DFT results

Calculations on holes in Na<sub>2</sub>SiO<sub>2</sub>(OH)<sub>2</sub>·4H<sub>2</sub>O (space group P-1, triclinic) with HSE06 + SOC (remark: The holes are so heavy that they may hop rather than move in bands, which the calculation assumes) yield a (S²σ/τ)_max at T = 300 K of 3.2 ×10¹⁰ W/(m K² s), a (S²σ/τ)_max at T = 600 K of 3.1 ×10¹⁰ W/(m K² s) and a (S²σ/τ)_max at T = 900 K of 3.6 ×10¹⁰ W/(m K² s).

With r2SCAN + SOC, we obtain for electrons in Ag<sub>2</sub>GeTe<sub>2</sub>S (space group Cmc2<sub>1</sub>, orthorhombic) (remark: The undoped crystal's own electrons and holes change the coefficient by 10 μV/K or more up to 10¹⁹ per cm³ at 600 K and up to 10²⁰ at 900 K, and the second set's often at heavier doping and lower temperature too. Those values hang on the gap, and on giving electrons and holes the same relaxation time. r2SCAN usually makes a gap too narrow. HSE06 gives these bands a gap of 0.62 eV) a (S²σ/τ)_max at T = 300 K of 8.1 ×10¹⁰ W/(m K² s), a (S²σ/τ)_max at T = 600 K of 17 ×10¹⁰ W/(m K² s) and a (S²σ/τ)_max at T = 900 K of 22 ×10¹⁰ W/(m K² s).